Simulation summary

With r2SCAN, we obtain for N on O's site next to N on O's site in monoclinic HfO2 (P21/c) (charge +1, at a 3-fold site of O, C1 symmetry, atom: one of the defect's two N, with 1 N, 3 Hf and 3 O as neighbours) an on-site force constant (stiffest axis, with all other atoms held) of 34.6 eV/Å², an on-site force constant (middle axis, with all other atoms held) of 17.4 eV/Å² and an on-site force constant (softest axis, with all other atoms held) of 11.0 eV/Å².